Calculated properties

Task: estimate the DFT (r2SCAN) result for Ba$_{2}$YMgSb$_{3}$ in P6$_{3}$/mmc, #194.
Answer: formation energy -1.1 eV/atom

Task: estimate the r2SCAN+U result for TlVTeO$_{6}$ in Ima2, #46.
Answer: formation energy -1.6 eV/atom

Q: What does DFT (r2SCAN) give for MgAl2GeN4 in Pmn21?
A: The formation energy is -1.2 eV/atom.

Task: estimate the DFT (r2SCAN) result for TaCrB$_{2}$ in Amm2, #38.
Answer: formation energy -0.6 eV/atom

Task: estimate the r2SCAN+rVV10 result for AgBiTe$_{2}$ in R$\bar{3}$m, #166.
Answer: formation energy -0.2 eV/atom

Q: What does DFT (PBEsol) give for PbHgS$_{2}$ in C2/m, #12?
A: The formation energy is -0.3 eV/atom.

Task: estimate the r2SCAN+rVV10 result for AgHg2GaTe4 in Pc.
Answer: formation energy -0.2 eV/atom

Q: What does DFT (r2SCAN) give for Lu$_{4}$HfO$_{8}$ in Cmc2$_{1}$, #36?
A: The formation energy is -3.8 eV/atom.

Q: What does r2SCAN+U give for CuTa$_{2}$O$_{6}$ in Immm, #71?
A: The formation energy is -2.7 eV/atom.

Task: estimate the DFT (r2SCAN) result for BeGaBO4 in I-4.
Answer: formation energy -2.4 eV/atom

Task: estimate the DFT (r2SCAN) result for LiBaIr in P$\bar{6}$m2, #187.
Answer: formation energy 0.0 eV/atom

Q: What does DFT (r2SCAN) give for PbCeN in P4/nmm, #129?
A: The formation energy is -1.2 eV/atom.

Q: What does DFT (PBEsol) give for NaCa3Bi3 in R3c?
A: The formation energy is -0.7 eV/atom.

Q: What does DFT (r2SCAN) give for Sc$_{4}$As$_{3}$Se in Cmmm, #65?
A: The formation energy is -1.7 eV/atom.

Task: estimate the r2SCAN+rVV10 result for Ba3Dy2Ag2O5Te2 in I4/mmm.
Answer: formation energy -2.6 eV/atom

Q: What does DFT (PBEsol) give for Pd$_{4}$Ag$_{3}$Cd in I4/mmm, #139?
A: The formation energy is -0.1 eV/atom.